Calculated properties

* Cu₂CaGe (space group P6₃/mmc): HSE06 near-Fermi-level density of states (DOS, window half-width ≈ 0.2 eV) 0.273 states/eV per atom
* Fe₇Mn (space group I4/mmm), (100) surface, 9.9 Å film: PBEsol near-Fermi-level density of states (DOS, window half-width ≈ 0.2 eV) 1.131 states/eV per atom, spin polarization P close to the Fermi level 20.85 %, largest single-site spin moment (m_max) 2.477 Bohr magnetons
* MgPd5Ag4 (space group P4/mmm): PBEsol near-Fermi-level density of states (DOS, window half-width ≈ 0.2 eV) 0.289 states/eV per atom
* Zn₄PtY₅ (space group P4/mmm), (110) surface, 5.0 Å film: HSE06 near-Fermi-level density of states (DOS, window half-width ≈ 0.2 eV) 1.029 states/eV per atom
* TiMoC2 (space group R-3m): PBEsol near-Fermi-level density of states (DOS, window half-width ≈ 0.2 eV) 0.324 states/eV per atom, average vF 5.389 10⁵ m/s
* NiPdPtCo (space group I-4m2): SOGGA near-Fermi-level density of states (DOS, window half-width ≈ 0.2 eV) 1.255 states/eV per atom, average vF 2.831 10⁵ m/s, spin polarization P close to the Fermi level -62.78 %, largest single-site spin moment (m_max) 1.918 Bohr magnetons
* VTi₃C₃ (space group Cmcm), (001) surface, 4.3 Å film: PBEsol near-Fermi-level density of states (DOS, window half-width ≈ 0.2 eV) 0.408 states/eV per atom
* Pt3Cu (space group P4/mmm): HSE06 near-Fermi-level density of states (DOS, window half-width ≈ 0.2 eV) 0.974 states/eV per atom, average vF 4.555 10⁵ m/s
* In₃Au₂PtY₃ (space group P-62m), (10-10) surface, 13.3 Å film: PBEsol (remark: doubtful) near-Fermi-level density of states (DOS, window half-width ≈ 0.2 eV) 0.752 states/eV per atom
* Zr₆C₃O₂ (space group C2/m), (110) surface, 14.1 Å film: r2SCAN near-Fermi-level density of states (DOS, window half-width ≈ 0.2 eV) 0.421 states/eV per atom
* Zr3N2 (space group R3m), (11-20) surface, 9.6 Å film: LDA near-Fermi-level density of states (DOS, window half-width ≈ 0.2 eV) 0.809 states/eV per atom
* GaZn₂Ti₃ (space group P4/mmm), (110) surface, 4.0 Å film: HISS+SOC (remark: doubtful: the k-mesh, or the interpolation on it, may be too coarse) near-Fermi-level density of states (DOS, window half-width ≈ 0.2 eV) 0.360 states/eV per atom
* Mo₃TaCN (space group Imm2), (100) surface, 8.5 Å film: r2SCAN near-Fermi-level density of states (DOS, window half-width ≈ 0.2 eV) 0.546 states/eV per atom
* PdNiAuIn2 (space group P3m1), (11-20) surface, 6.6 Å film: PBEsol near-Fermi-level density of states (DOS, window half-width ≈ 0.2 eV) 0.563 states/eV per atom
* Sn2SiGe2 (space group C2/m), (110) surface, 9.7 Å film: PBEsol (remark: doubtful) near-Fermi-level density of states (DOS, window half-width ≈ 0.2 eV) 0.470 states/eV per atom
* Fe8N (space group I4/mmm): r²SCAN+SOC near-Fermi-level density of states (DOS, window half-width ≈ 0.2 eV) 0.387 states/eV per atom, largest single-site spin moment (m_max) 2.928 Bohr magnetons, highest atom-resolved orbital moment mL in absolute value 0.050 Bohr magnetons [experiment: ordered moment = 2.8 μB (α'', powder, for Fe, 298 K, average over Fe sites, approximate, neutron diffraction)]
* Zn₈Rh (space group I4/mmm): PBEsol near-Fermi-level density of states (DOS, window half-width ≈ 0.2 eV) 0.258 states/eV per atom
* Cr2GaN (space group R3m), (11-20) surface, 8.5 Å film: GAM (remark: doubtful: the cells may be in different spin or electronic states, so their differences needn't come from the stated change) near-Fermi-level density of states (DOS, window half-width ≈ 0.2 eV) 0.626 states/eV per atom, spin polarization P close to the Fermi level 20.31 %
* BiSnNi, (11-20)-cut slab, about 8 Å thick (on the ordered crystal's own axes): vdW-DF-cx (remark: doubtful) near-Fermi-level density of states (DOS, window half-width ≈ 0.2 eV) 0.465 states/eV per atom
* MgIr2Sn2, (10-10) film, about 12 Å thick (on the ordered crystal's own axes): optB88-vdW near-Fermi-level density of states (DOS, window half-width ≈ 0.2 eV) 0.474 states/eV per atom
* Ag₃Au₂La₃ (space group P-62m), (10-10) surface, 19.3 Å film: r²SCAN+SOC (remark: doubtful) near-Fermi-level density of states (DOS, window half-width ≈ 0.2 eV) 0.733 states/eV per atom
* FeMnTi₂ (space group Fm-3m), (110) surface, 8.3 Å film: LDA near-Fermi-level density of states (DOS, window half-width ≈ 0.2 eV) 1.152 states/eV per atom, spin polarization P close to the Fermi level -34.24 %, largest single-site spin moment (m_max) 1.996 Bohr magnetons
* Ga₂ZnRuSc₄ (space group R-3m), (10-10) surface, 5.3 Å film: PBEsol near-Fermi-level density of states (DOS, window half-width ≈ 0.2 eV) 0.739 states/eV per atom
* TiTaMo2 (space group P4mm): r2SCAN near-Fermi-level density of states (DOS, window half-width ≈ 0.2 eV) 1.021 states/eV per atom, average vF 4.363 10⁵ m/s